Within GGA-PBE, Ta2B3Se in P-3m1, trigonal is found to have a formation energy from the elements of -0.71 eV/atom.
BiCuO2 in C2/m, monoclinic was studied in GGA-PBEsol, where its formation energy from the elements equals -0.86 eV/atom.
Within r²SCAN+rVV10, Ti6C3O4 in C2/m is found to have a maximum plasma frequency over all directions of 5.62 eV and a plasma frequency anisotropy (ωp,max − ωp,min) of 3.42 eV.
Within r²SCAN, for the best-conducting or the mean polarisation, Li5PtBi2 in P-4m2, tetragonal (wavelength: 633, thickness: 10) (remark: above a zero of ε1 at 1.47 eV that is too damped to count) is found to have a ħω_p of the lowest plasmon (most conductive polarisation or polarisation average) of 12.60 eV.